compound	symmetry	system	theory	remark	result
Ba1 P2	P2_1/c	-	r2SCAN+rVV10	-	volume 26.6 Å3/atom
In1 Sc2 Tc1	Fm-3m	-	LDA	-	volume 18.0 Å3/atom
double perovskite LiBa2ReO6	-	-	r2SCAN+rVV10	-	volume 13.2 Å3/atom
Ni2 S4 Tl2 V1	C222	-	PBEsol	the magnetic order is undecided	magnetization M 0.08 Bohr magnetons per atom
Ag1 Ba1 Sn3	I4mm	-	r²SCAN	-	volumetric mass density 6.88 g/cc; signed distance to the hull of all other phases (positive above) -18 meV per atom; crystal binding energy relative to isolated atoms 3.38 eV atom⁻¹; DOS at E_F 0.24 per eV per atom
As1 Sc1 Se2 Si1	Pmn2_1	temperature: 300	Boltzmann equation in PET-OMAD (on a structure that the potential relaxed and DFT didn't)	-	mean free path above which phonons carry half of the heat at 300 K (Boltzmann transport, machine-learned potential) 32.6 nm
Ba1 N1 Nb1 O2	Pmc2_1	-	r2SCAN+rVV10	-	volume 14.2 Å3/atom
ordered RbSb0.5P0.5	P2_12_12_1	temperature: 300	Boltzmann equation in PET-MAD, on a structure that the potential relaxed and DFT didn't	-	relative coherence contribution to the lattice thermal conductivity at 300 K (BTE, machine-learned potential) 17 %; 4ph share of the total scattering rate of heat-carrying phonons at 300 K (phonon BTE with an ML potential) 12 %; mean free path above which phonons carry half of the heat at 300 K (Boltzmann transport, machine-learned potential) 12.1 nm